| formula | case | functional | remark | result |
|---|---|---|---|---|
| gaseous AsMe2(OtBu) | name: (tert-butoxy)dimethylarsine | binary-encounter-Bethe (BEB) theory on Hartree-Fock orbitals with an ωB97M-V threshold | not checked against measurements | total ionisation cross section σ_ion for 10 eV electrons 0.340 Å²; total ionisation cross section σ_ion for 12 eV electrons 0.868 Å²; total ionisation cross section σ_ion for 15 eV electrons 2.43 Å²; total ionisation cross section σ_ion for 20 eV electrons 7.07 Å²; total ionisation cross section σ_ion for 30 eV electrons 14.1 Å²; total ionisation cross section σ_ion for 50 eV electrons 20.0 Å² |
| gaseous SiF2(OH) | name: difluoro(hydroxo)silicon | binary-encounter-Bethe (BEB) theory on G0W0 levels//ωB97X-D3(BJ) | not checked against measurements | total ionisation cross section σ_ion for 10 eV electrons 0.00250 Å²; total ionisation cross section σ_ion for 12 eV electrons 0.128 Å²; total ionisation cross section σ_ion for 15 eV electrons 0.365 Å²; total ionisation cross section σ_ion for 20 eV electrons 1.37 Å²; total ionisation cross section σ_ion for 30 eV electrons 3.47 Å²; total ionisation cross section σ_ion for 50 eV electrons 5.61 Å² |
| gaseous Zr(SiMe3)Cl3 | name: trichloro(trimethylsilyl)zirconium | binary-encounter-Bethe (BEB) theory on G0W0 levels//ωB97X-D3(BJ) | not checked against measurements | total ionisation cross section σ_ion for 10 eV electrons 0.284 Å²; total ionisation cross section σ_ion for 12 eV electrons 0.921 Å²; total ionisation cross section σ_ion for 15 eV electrons 4.40 Å²; total ionisation cross section σ_ion for 20 eV electrons 11.5 Å²; total ionisation cross section σ_ion for 30 eV electrons 20.5 Å²; total ionisation cross section σ_ion for 50 eV electrons 27.2 Å² |
| gaseous Hf(vinyl)(OMe)3 | name: trimethoxo(vinyl)hafnium | binary-encounter-Bethe (BEB) theory on Hartree-Fock orbitals with an ωB97M-V threshold | not checked against measurements | total ionisation cross section σ_ion for 10 eV electrons 0.162 Å²; total ionisation cross section σ_ion for 12 eV electrons 0.839 Å² |
| gaseous TiOCl | name: chlorooxotitanium | binary-encounter-Bethe (BEB) theory on G0W0 levels//ωB97X-D3(BJ) | not checked against measurements | total ionisation cross section σ_ion for 10 eV electrons 0.0593 Å²; total ionisation cross section σ_ion for 12 eV electrons 0.338 Å²; total ionisation cross section σ_ion for 15 eV electrons 1.80 Å²; total ionisation cross section σ_ion for 20 eV electrons 3.91 Å²; total ionisation cross section σ_ion for 30 eV electrons 6.54 Å²; total ionisation cross section σ_ion for 50 eV electrons 8.66 Å² |
| gaseous SiMe2(NH2)2 | name: diaminodimethylsilane | binary-encounter-Bethe (BEB) theory on G0W0 levels//ωB97X-D3(BJ) | not checked against measurements | total ionisation cross section σ_ion for 10 eV electrons 0.0922 Å²; total ionisation cross section σ_ion for 12 eV electrons 0.674 Å²; total ionisation cross section σ_ion for 15 eV electrons 2.24 Å²; total ionisation cross section σ_ion for 20 eV electrons 5.76 Å²; total ionisation cross section σ_ion for 30 eV electrons 10.8 Å²; total ionisation cross section σ_ion for 50 eV electrons 14.8 Å² |
| gaseous YPhCl2 | name: dichloro(phenyl)yttrium | binary-encounter-Bethe (BEB) theory on G0W0 levels//ωB97X-D3(BJ) | not checked against measurements | total ionisation cross section σ_ion for 10 eV electrons 0.169 Å²; total ionisation cross section σ_ion for 12 eV electrons 1.34 Å²; total ionisation cross section σ_ion for 15 eV electrons 4.90 Å²; total ionisation cross section σ_ion for 20 eV electrons 10.7 Å²; total ionisation cross section σ_ion for 30 eV electrons 18.4 Å²; total ionisation cross section σ_ion for 50 eV electrons 24.3 Å² |
| gaseous Si(SiH3)2 | name: bis(silyl)silicon | binary-encounter-Bethe (BEB) theory on G0W0 levels//ωB97X-D3(BJ) | not checked against measurements | total ionisation cross section σ_ion for 10 eV electrons 0.415 Å²; total ionisation cross section σ_ion for 12 eV electrons 1.42 Å²; total ionisation cross section σ_ion for 15 eV electrons 3.73 Å²; total ionisation cross section σ_ion for 20 eV electrons 7.49 Å²; total ionisation cross section σ_ion for 30 eV electrons 11.9 Å²; total ionisation cross section σ_ion for 50 eV electrons 14.0 Å² |
| gaseous SbH2Br | name: bromodihydridoantimony | binary-encounter-Bethe (BEB) theory on G0W0 levels//ωB97X-D3(BJ) | not checked against measurements | total ionisation cross section σ_ion for 10 eV electrons 0.0495 Å²; total ionisation cross section σ_ion for 12 eV electrons 0.790 Å²; total ionisation cross section σ_ion for 15 eV electrons 2.70 Å²; total ionisation cross section σ_ion for 20 eV electrons 5.38 Å²; total ionisation cross section σ_ion for 30 eV electrons 8.49 Å²; total ionisation cross section σ_ion for 50 eV electrons 10.2 Å² |